compound; space group; theory; modulus of elasticity in shear [GPa]; Young's modulus E [GPa]
CrO6Tm2; C2/c; r²SCAN; 27; 77
Co2Ga2GeSb; R3m; PBEsol; 35; 96